Simulation summary

At the PBE level, orthorhombic Cd1 Mg2 O3 [Immm, orthorhombic] (lattice parameters set to Mg2ZnO3 values) shows an average distance from each atom to its closest neighbor of 2.056 Å and an average Cd-site bond length (6 nearest neighbors) of 2.226 Å.